{"compound": "PdAuGa", "space_group": "P-62m", "method": "DFT-r2SCAN", "mean atoms-in-molecules (AIM) basin volume for Pd [Å3]": 16.3, "mean atoms-in-molecules (AIM) basin volume for Au [Å3]": 19.4, "mean atoms-in-molecules (AIM) basin volume for Ga [Å3]": 11.6}
{"compound": "orthorhombic Sc6Mn2Sb", "space_group": "Immm", "method": "DFT-r2SCAN", "mean atoms-in-molecules (AIM) basin volume for Sc [Å3]": 15.8, "mean atoms-in-molecules (AIM) basin volume for Mn [Å3]": 29.6, "mean atoms-in-molecules (AIM) basin volume for Sb [Å3]": 41.7}
{"compound": "cubic double perovskite Cs2AgCrBr6", "method": "r²SCAN+U+rVV10", "mean atoms-in-molecules (AIM) basin volume for Cs [Å3]": 36.3, "mean atoms-in-molecules (AIM) basin volume for Ag [Å3]": 18.9, "mean atoms-in-molecules (AIM) basin volume for Cr [Å3]": 10.4, "mean atoms-in-molecules (AIM) basin volume for Br [Å3]": 33.8}
{"compound": "C16H12F3NO2", "space_group": "P-1", "method": "r²SCAN+rVV10", "mean atoms-in-molecules (AIM) basin volume for C [Å3]": 10.2, "mean atoms-in-molecules (AIM) basin volume for H [Å3]": 6.4, "mean atoms-in-molecules (AIM) basin volume for O [Å3]": 16.8, "mean atoms-in-molecules (AIM) basin volume for N [Å3]": 7.4, "mean atoms-in-molecules (AIM) basin volume for F [Å3]": 15.3}
{"compound": "monoclinic LiHgSnI3", "space_group": "P21/m", "method": "r²SCAN+rVV10", "mean atoms-in-molecules (AIM) basin volume for Li [Å3]": 4.2, "mean atoms-in-molecules (AIM) basin volume for Hg [Å3]": 40.4, "mean atoms-in-molecules (AIM) basin volume for Sn [Å3]": 25.1, "mean atoms-in-molecules (AIM) basin volume for I [Å3]": 47.9}
{"compound": "orthorhombic RhPd3Ge2", "space_group": "Pmc21", "method": "DFT-r2SCAN", "mean atoms-in-molecules (AIM) basin volume for Pd [Å3]": 15.6, "mean atoms-in-molecules (AIM) basin volume for Rh [Å3]": 16.3, "mean atoms-in-molecules (AIM) basin volume for Ge [Å3]": 12.6}
{"compound": "tetragonal La2MgIr2", "space_group": "P4/mbm", "method": "DFT-r2SCAN", "mean atoms-in-molecules (AIM) basin volume for La [Å3]": 21.3, "mean atoms-in-molecules (AIM) basin volume for Mg [Å3]": 11.9, "mean atoms-in-molecules (AIM) basin volume for Ir [Å3]": 31.8}
{"compound": "Ba7As4O", "space_group": "C2/m", "method": "r²SCAN+rVV10", "mean atoms-in-molecules (AIM) basin volume for Ba [Å3]": 30.9, "mean atoms-in-molecules (AIM) basin volume for As [Å3]": 48.6, "mean atoms-in-molecules (AIM) basin volume for O [Å3]": 22.6}